Simulation summary

Task: estimate the r2SCAN result for Cu3RuY4 (P4/mmm).
Answer: NN Y–Ru separation 2.94 angstrom and NN Y–Cu separation 2.98 angstrom

Q: What does r2SCAN give for beta-germanium(IV) nitride?
A: The NN Ge–N separation is 1.83 angstrom.

Task: estimate the r2SCAN+rVV10 result for Ti2Se2S (R-3m).
Answer: NN Ti–S separation 2.46 angstrom and NN Ti–Se separation 2.55 angstrom

Task: estimate the r2SCAN+rVV10 result for Ge4Te3Se (R3m).
Answer: NN Ge–Se separation 2.61 angstrom and NN Ge–Te separation 2.79 angstrom

Q: What does r2SCAN+rVV10 give for Bi8Se3 (R-3m)?
A: The NN Bi–Se separation is 2.91 angstrom and the nearest-neighbour Bi–Bi distance is 3.03 angstrom.

Task: estimate the r2SCAN+rVV10 result for zirconium(IV) telluride (P63mc).
Answer: NN Zr–Te separation 2.90 angstrom

Task: estimate the r2SCAN+rVV10 result for MoO2(NO3)2 (P21/c).
Answer: NN N–O separation 1.18 angstrom and NN Mo–O separation 1.67 angstrom

Task: estimate the r2SCAN result for Sc2GeN (R-3m).
Answer: NN Sc–N separation 2.23 angstrom and NN Sc–Ge separation 2.85 angstrom

Task: estimate the r2SCAN+rVV10 result for HgBaSe2 (Pmc21).
Answer: NN Hg–Se separation 2.48 angstrom and NN Ba–Se separation 3.28 angstrom

Q: What does r2SCAN give for BiFeO4 (I41md)?
A: The NN Fe–O separation is 1.99 angstrom and the NN Bi–O separation is 2.10 angstrom.

Q: What does r2SCAN+U+rVV10 give for MoTl2RbBr8 (P2/m)?
A: The NN Mo–Br separation is 2.59 angstrom, the NN Tl–Br separation is 2.97 angstrom and the NN Rb–Br separation is 3.37 angstrom.

Task: estimate the r2SCAN result for YbFe2Ge2 (I4/mmm).
Answer: NN Fe–Ge separation 2.45 angstrom and NN Yb–Ge separation 3.02 angstrom

Q: What does r2SCAN+rVV10 give for PaKI6 (C2/m)?
A: The NN Pa–I separation is 2.92 angstrom and the NN K–I separation is 3.44 angstrom.

Q: What does r2SCAN+rVV10 give for CrCoSe4 (P2/m)?
A: The NN Co–Se separation is 2.37 angstrom and the NN Cr–Se separation is 2.47 angstrom.

Task: estimate the r2SCAN+rVV10 result for PdSbTe3 (C2/m).
Answer: NN Pd–Te separation 2.71 angstrom and NN Sb–Te separation 2.89 angstrom

Task: estimate the r2SCAN result for NbCrGaO6 (P42nm).
Answer: NN Cr–O separation 1.89 angstrom, NN Ga–O separation 1.95 angstrom and NN Nb–O separation 1.95 angstrom